Formula	Space group	System	Method	Remark	Result
Ga₂GeSe₂Sn	R3m, #160	-	r2SCAN+rVV10	-	Voigt–Reuss–Hill shear modulus 19.86 GPa; E_VRH 50.16 GPa; c11 88.95 GPa; c12 31.47 GPa; c13 15.10 GPa; c33 42.99 GPa
AgGeO₅Ta	C2/c, #15	-	optB88-vdW	doubtful: it includes the strain energy of another functional's geometry	E_f -2.09 eV per atom
AgBiCd	P6₃mc, #186	-	r2SCAN meta-GGA	without LO-TO splitting	highest phonon wavenumber at q = 0 (without LO–TO splitting) 115 cm-1
RbBaSb	F-43m	-	PBEsol on HSE06 bands with spin–orbit coupling	-	orientation-averaged electron mobility at 300 K 163.4 cm² V⁻¹ s⁻¹
CoNiHg2	P4/mmm	-	PBEsol+SOC	not the ground state	net spin moment 0.31 μ_B/atom
Ti3InN	Pm-3m	+4.5% uniaxial strain along [001], other dimensions held	MACE-MPA-0 (machine-learned potential)	without LO-TO splitting	highest phonon wavenumber at q = 0 (without LO–TO splitting) 353 cm-1
Ba2La4SO7	R3m	+4.5% biaxial strain in the (0001) plane	r2SCAN+SOC	-	volume per atom 22.9 Å3/atom
C₃PbSi₃Sn	Pm, #6	+2% biaxial strain in the (001) plane	r2SCAN meta-GGA	-	longest Sn bond length in the first coordination shell 2.554 Å; strain component in the direction normal to (001) -1.186 %